Computed values

formula, case, functional, remark, result
amorphous HfO2 with 6.7 OH per nm², "tricarbonyl(trimethylenemethane)ruthenium adsorbed on a full inhibitor layer of acetylacetone (enol) (bound by Hacac + OH* → C5H7O2* + H2O; 3.3 per nm²), 1.19 nm² cell", r2SCAN+rVV10, one patch of a glass that a learned potential made, "shortest O–H distance between the molecule and the surface (O in the molecule, H in the surface) 2.13 Å; elevation of the precursor's Ru above the highest non-hydrogen atom of the undisturbed layer 1.8 Å; adsorbate net charge from Bader analysis -0.02 e"
bare Si(100) p(2×2) surface with tilted dimers, "N atom (bonded to 2 C and Si, and to Si of the surface; one of 2 alike) of intact adsorbed SiH(NMe2)3, surface concentration Γ = 0.85 nm⁻²", PBEsol ΔSCF on r2SCAN+rVV10 geometries, "its lab check passed, but had no case like this; at best metastable, as a reacted form is lower", BE(N 1s) relative to E_vac of the surface prior to adsorption (single-line experimental calibration) 405.90 eV
"hydroxylated (-111) surface of monoclinic ZrO2, with 4.5 bridging OH groups per nm²", "reaction O-H* + HfCp(NMe2)3 → O-Hf(C5H5)(NMe2)2* + HNMe2 (HfCp(NMe2)3 = (cyclopentadienyl)tris(dimethylamido)hafnium), in-plane cell area 1.33 nm², pressure of the gas 10 Pa", transition-state theory on r2SCAN+rVV10, "this method missed its lab check on sticking probabilities; a lower, reacted state exists; includes a rearrangement of the surface", k_B T² d ln k/dT for the reaction from the adsorbed state at 250 °C 0.03 eV; base-10 logarithm of the Arrhenius A factor for reaction from the adsorbed precursor state in s⁻¹ at 250 °C 13.1; decadic logarithm of the rate coefficient in s⁻¹ for reaction out of the adsorbed state at 250 °C 12.8
gas-phase reaction MoF4Cl → MoF4 + Cl, -, PBE0-D3(BJ), -, bond dissociation enthalpy (BDE) at 298 K 262.3 kJ/mol; ΔS of reaction at T = 298 K and p = 1 bar 140 J/(mol K)